DFT results

| compound | space group | system | functional | result |
|---|---|---|---|---|
| Zr2GaSb3 | P-4m2 | - | PBEsol | mean density of states in a window of roughly ±0.2 eV centred on E$_{F}$ 0.361 states/eV per atom; Voigt–Reuss–Hill shear modulus 71.09 GPa; VRH-averaged elastic modulus E 172.9 GPa; C$_{11}$ 178.6 GPa; C$_{12}$ 65.77 GPa; C$_{13}$ 56.92 GPa |
| AuCu5Sn2 | I4/mmm | on the lattice of AuCu5Ga2 | WC | mean density of states in a window of roughly ±0.2 eV centred on E$_{F}$ 0.268 states/eV per atom |